| Crystal | Symmetry | Case | Theory | Remark | Result |
|---|---|---|---|---|---|
| trigonal NbTiC | P3m1, no. 156 | (0001)-oriented surface, Ti termination above C and, on the other side, Nb termination above C | DFT-r2SCAN | - | mean surface energy 2.07 J/m²; mean tensile surface stress averaged over directions 0.8 N/m |
| orthorhombic Fe2CuSr3O8 | Pmmm, no. 47 | (001)-oriented surface, a half-occupied layer of CuO termination above O | DFT-r2SCAN | - | tensile surface stress averaged over directions 2.2 N/m |
| tetragonal Al8Cu4Np | I4/mmm, no. 139 | (110)-oriented surface, a half-occupied layer of Cu termination above 2 Al | DFT-r2SCAN | - | tensile surface stress averaged over directions 1.4 N/m |
| Nb0.222Cr0.778Si2 | P6222 | random alloy | DFT-r2SCAN | - | mean nearest neighbour distances (Nb–Si) 2.59 Å; mean nearest neighbour distances (Cr–Si) 2.54 Å |
| low-temperature orthorhombic NiLa2O4 | - | (001)-oriented surface, a half-occupied layer of O termination above O | r2SCAN+U | - | moment within spheres of topmost atoms (Ni) 1.57 μB |
| monoclinic Hf2Na5F13 | C2/m, no. 12 | praseodymium substitutional on sodium (Pr_Na), Wyckoff 2a (0, 0, 0), at the chemical potential limit that most favors the defect | r2SCAN with HSE06 band edges | - | formation energy with Fermi level in mid gap -2.65 eV |
| orthorhombic W2O11P2 | Pnma, no. 62 | - | DFT-r2SCAN | - | formation energy -2.31 eV per atom |
| monoclinic Bi2Ca6AsP | P2_1/c, no. 14 | self-trapped hole polaron | r2SCAN+rVV10 | no self-trapped carrier was found | trapping energy 0.00 eV |
| tetragonal Pd5MnS | P4/mmm, no. 123 | (100)-oriented surface, Pd3S termination above MnPd2 | DFT-r2SCAN | - | work function 4.84 eV |
| HfO2 | - | Ti migration by the vacancy mechanism, polar orthorhombic, on Hf's site, paired with a vacancy of Hf, charge -4 | DFT-r2SCAN | this method missed its lab check | migration barrier (along [0 0 1]) 2.38 eV |
| trigonal ZnMg2O3 | P-3m1, no. 164 | zinc vacancy (V_Zn) | r2SCAN with HSE06 band edges | - | unpaired electrons (charge -1) 1; unpaired electrons (charge -2) 0.00 |
| Ba4SrSn5O15 | P4/mmm | (001) surface, ending in BaO over SnO2, BaO, SnO2, BaO, SnO2 and BaO, from the bulk band edges | DFT-r2SCAN | - | ionization energy 3.87 eV |